DFT results

Task: estimate the GGA-PBEsol result for the band of the skeletal bend at Mo bonded to four N (mixed with the skeletal bend at N bonded to two C and Mo; 2 modes per cell) at the reacting site after the step N-H* + Mo(NtBu)2(NMe2)2 → N-Mo(NtBu)2(NMe2)* + HNMe2 on (0001) surface of β-Si3N4 bearing 6.0 NH2 and 6.0 NH per square nanometer (lateral cell size 1.5 nm²) (remark: not checked against measurements; the product may have lower forms; less sure, as it couples to atoms that were held).
Answer: infrared band strength per cell for out-of-plane polarisation 2.4 km/mol

Q: What does GGA-PBEsol give for the band of the Si-O stretch of O bonded to Hf and Si (mixed with the Si-O stretch of OH bonded to Si; the higher in wavenumber of 2 such; one mode per cell) at the reacting site after the step O-H* + (O)2Hf(C5H5)(NMe2)* → (O)3Hf(C5H5)* + HNMe2 (earlier: HfCp(NMe2)3 binds at O-H and loses NMe2 as HNMe2, then the grafted group loses NMe2 as HNMe2 to another O-H) on amorphous SiO2 with 4.1 OH per nm² (1.5 nm² cell) (remark: not checked against measurements; one small patch, and a learned potential made the glass; the product may have lower forms)?
A: The infrared band strength per cell for out-of-plane polarisation is 110 km/mol.

Q: What does r2SCAN+rVV10 give for the band of the C-O stretch of O bonded to C and three Mo (one mode per cell) at the reacting site after the step W(CO)6 → W(CO)5* + CO* on clean Mo(110) surface (lateral cell size 1.1 nm²) (remark: not checked against measurements; the product may have lower forms)?
A: The infrared band strength per cell for out-of-plane polarisation is 0.1 km/mol.

Task: estimate the GGA-PBEsol result for the band of the Ga-O stretch of OH bonded to Ga (one mode per cell) at the reacting site before the step O-H* + O-SiH2(NEt2)* → (O)2SiH2* + HNEt2 (earlier: SiH2(NEt2)2 binds at O-H and loses NEt2 as HNEt2) on amorphous InGaZnO4 surface model (OH coverage = 6.9 nm⁻²) (lateral cell size 1.2 nm²) (remark: not checked against measurements; one small patch, and a learned potential made the glass).
Answer: infrared band strength per cell for out-of-plane polarisation 13 km/mol

Q: What does rev-vdW-DF2 give for the band of the Rh-O stretch of O bonded to C and Rh (one mode per cell) at the reacting site after the step CoCp(CO)2 → Co(C5H5)(CO)* + CO* on clean Rh(111) surface (lateral cell size 1.0 nm²) (remark: not checked against measurements; the product may have lower forms)?
A: The infrared band strength per cell for out-of-plane polarisation is 0.2 km/mol.

Q: What does GGA-PBEsol give for the band of the bend of OH bonded to two Hf (the lower in wavenumber of 2 such; 2 modes per cell) at the reacting site after the step O-H* + MoOCl4 → O-MoOCl3* + HCl on hydroxylated m-HfO2(-111) with 2.3 terminal and 2.3 bridging OH groups per nm² (lateral cell size 1.3 nm²) (remark: not checked against measurements; other bonds also changed, which the equation doesn't show; the product may have lower forms; less sure, as it couples to atoms that were held; rough, from few k-points)?
A: The IR intensity per cell summed over both in-plane directions is 580 km/mol.

Q: What does r2SCAN+rVV10 give for the band of the antisymmetric deformation of CH3 bonded to C (mixed with the scissor of CH2 bonded to C and Ru; C-C stretch of C bonded to three C and Ru; 6 modes per cell) at the reacting site after the step Ru(dmbd)(CO)3 → Ru(dmbd)(CO)2* + CO (dmbd = 2,3-dimethylbutadiene) on surface-hydroxylated α-Al2O3(0001) with bridge-bonded OH at an areal density of 15.3 nm⁻² (lateral cell size 1.4 nm²) (remark: not checked against measurements; the product may have lower forms)?
A: The infrared band strength per cell for out-of-plane polarisation is 13 km/mol.

Q: What does rev-vdW-DF2 give for the band of the Al-N stretch of NH bonded to Al and Hf (mixed with the bend of NH bonded to Al and Hf; twist of NH2 bonded to Al and Hf; one mode per cell) at the reacting site before the step N-H* + N-Hf(NH2)3* → (N)2Hf(NH2)2* + NH3 (earlier: HfCl4 binds at N-H and loses Cl as HCl, then NH3 replaces the grafted group's Cl with NH2, releasing HCl (three times)) on AlN(10-10) slab with a single H adsorbed on every top-layer N and a single NH2 on every top-layer Al (lateral cell size 0.9 nm²) (remark: not checked against measurements)?
A: The infrared band strength per cell for out-of-plane polarisation is 47 km/mol.

Q: What does rev-vdW-DF2 give for the band of the skeletal bend at Mo bonded to four O (mixed with the motion of the slab's own bonds; one mode per cell) at the reacting site after the step O-H* + O-MoO2Cl* → (O)2MoO2* + HCl (earlier: MoO2Cl2 binds at O-H and loses Cl as HCl) on Si(100)-(2×1), with one OH and one H on each dimer, and every OH on the same side of the row (1.2 nm² cell) (remark: not checked against measurements; the product may have lower forms; less sure, as it couples to atoms that were held)?
A: The infrared band strength per cell for out-of-plane polarisation is 0.0 km/mol.